| Compound | Symmetry | System | Method | Remark | Result |
|---|---|---|---|---|---|
| WTaN | P4/nmm, no. 129 | Nb_{Ta}, 1/8 substitution | r²SCAN | - | unit-cell edge length a 3.082 angstrom; c-axis lattice parameter 7.851 angstrom; ⟨d⟩ from the doped site to its 5 NNs 2.233 angstrom; atomic volume change ΔΩ/Ω_0 0.064 % |
| Au2AsPO8 | C2, no. 5 | - | HSE | - | calculated bandgap energy 3.63 eV |
| AlZn3Pd4Sr2 | P-4m2, no. 115 | Va_{Zn} (q = 0) (4-fold site), pure-element reservoirs, 30-atom supercell | PET-OMat-S (machine-learned potential) | - | ΔE_f 1.16 eV |
| GaAl4P2As3 | I-4m2 | (100) surface, 5.9 Å film | r²SCAN+rVV10 | doubtful: it includes the strain energy of another functional's geometry | surface energy per unit area 1.07 J/m^2 |
| AlNiSc2 | Pmm2, no. 25 | Va_{Sc} (q = 0) (14-fold site), cell size N_atoms = 32 | r²SCAN | - | near-Fermi-level density of states (DOS, window half-width ≈ 0.4 eV) 0.616 states/eV per atom |
| AlPdFeHf | I-4m2, no. 119 | - | PBEsol+DMFT | - | max. long-lived d moment (PM state) 0.784 μB; maximum instantaneous local moment of a d shell 1.810 μB |
| alpha-P3N5 | C2/c | Se substituting for N (site 2 of 3), 1 in 20 | PET-OMat-S (machine-learned potential) | - | energy of substitution 3.96 eV |
| SnTiLaO6 | I-4, no. 82 | - | GGA-PBEsol | - | cell volume per atom 13.4 A^3/atom |
| V2CaO5 | Pmmn, no. 59 | Ta_{V}, 1/8 substitution | r²SCAN+rVV10 | doubtful: it includes the strain energy of another functional's geometry | energy of substitution -0.06 eV |
| Ti8MnWCo2 | C2/m | - | HSE | - | E_form 0.07 eV/atom |
| Ir2LaB2N | I4/mmm, no. 139 | Pb_{Ir}, 1/10 substitution | LDA | - | near-Fermi-level density of states (DOS, window half-width ≈ 0.4 eV) 0.320 states/eV per atom |
| BNbO4(110) surface | F-43m, no. 216 | film 13.4 angstroms in thickness | HISS+SOC | - | EA 4.38 eV |
| Sn2In2Ag(110) surface | I4mm, no. 107 | film 11.5 angstroms in thickness | PET-OMat-S (machine-learned potential) | doubtful: the cells may differ in a second way, such as a distortion that only some of them made, so their differences needn't come from the stated change | surface energy per unit area 0.35 J/m^2 |
| InBr2 | Pnna | - | GGA-PBEsol | - | cell volume per atom 34.5 A^3/atom |
| Ca3InN3 | P63/m | (0001) surface, 10.0 Å film | GGA-PBEsol | - | EA 3.17 eV |
| Al8PAs3Sb4 | R3m, no. 160 | Sn_{Sb} (site 1 of 4), 8.33% Sn doping | HSE | - | calculated occupied-unoccupied gap 0.000 eV |
| ScInO3 | P6_3/mmc, no. 194 | - | GGA-PBEsol | - | E_form -2.59 eV/atom |
| RuNiLaGe2 | I-4m2, no. 119 | La_{Ru} (q = 0), pure-element reservoirs, 25-atom supercell | vdW-DF2 | doubtful: it includes the strain energy of another functional's geometry | ΔE_f 3.04 eV |
| Sn2Au2Sb(010) surface | Cmc2_1, no. 36 | film 18.8 angstroms in thickness | PET-OMAD-S (machine-learned potential) | - | surface energy per unit area 0.54 J/m^2 |
| V2Ti4C3N3 | P3m1, no. 156 | C_{N} (q = 0) (site 3 of 3), cell size N_atoms = 48 | HSEsol | - | near-Fermi-level density of states (DOS, window half-width ≈ 0.4 eV) 0.320 states/eV per atom |
| ZnCrZr2 | P4/mmm, no. 123 | Ni_{Cr}, 1/8 substitution | r²SCAN | - | energy of substitution -3.22 eV |
| MoNbTaP3 | Amm2, no. 38 | Ta_{Mo} (q = 0), cell size N_atoms = 30 | r²SCAN+SOC | - | near-Fermi-level density of states (DOS, window half-width ≈ 0.4 eV) 0.287 states/eV per atom |
| Na3BrI2 | Immm | (001) surface, 13.3 Å film | rSCAN | - | ionization potential (IP) 6.08 eV |
| AlSr2BaO4F | I4/mcm, no. 140 | Bi_{Sr}, 1/8 substitution | DD-r²SCANH | doubtful | calculated largest gap near E_F 3.265 eV |